compound	space group	case	functional	remark	result	experiment
RuAuSn4	P4/mmm	-	PET-OMat-S (machine-learned potential)	-	volume 23.7 Å³/atom	-
BaZn3Si	R3m	-	GGA-PBEsol	without LO-TO splitting	highest zone-center phonon 268 cm-1	-
barium aluminate	P6_322	applied [1-100]–[0001] shear of +1.8%	r²SCAN	-	static dielectric constant 11.9	-
beta-titanium tribromide	-	under 3 GPa pressure	MS-PBEl	doubtful: the k-mesh, or the interpolation on it, may be too coarse	density of states within about 0.2 eV of the Fermi level 0.483 states/eV per atom; spin polarisation near the Fermi level 45.25 %; largest spin moment on one atom 0.142 μB	-
Sc2MnNbO7	Cm	-	HISS	-	volume 13.4 Å³/atom	-
indium arsenide	I4/m	-	LDA	doubtful: it includes the strain energy of another functional's geometry	formation energy 0.08 eV/atom	InAs (F-43m): formation enthalpy = -58.6 kJ/mol, or -0.304 eV/atom (298 K)
CsIn4Br5	I4/m	-	LAK	-	computed band gap 2.31 eV	-
Ag4CuAu3Bi4	I-42m	-	HSE	-	density of states within about 0.4 eV of the Fermi level 0.271 states/eV per atom	-
TaRhCoZn	I-4m2	at 5 GPa	MACE-MPA-0 (machine-learned potential)	-	volume 13.7 Å³/atom	-
Ga2SnTe4	C2/m	lattice parameters set to Ga2GeTe4 values	GGA-PBEsol	-	mean distance to the nearest neighbour 2.748 Å; mean distance from the Sn site to its 6 nearest neighbours 2.990 Å	-
TiNbAl	P6_3/mmc	-	PET-MAD-S 1.6 (machine-learned potential)	-	shear modulus (Hill average) 77.81 GPa; Young's modulus (Hill average) 195.5 GPa; elastic constant C11 250.3 GPa; elastic constant C12 98.21 GPa; elastic constant C13 52.81 GPa; elastic constant C33 295.0 GPa	-
tetrapalladium sulfide	P-42_1c	[110] axis strained uniaxially by +2%	r²SCAN	-	mean transverse strain -0.738 %	-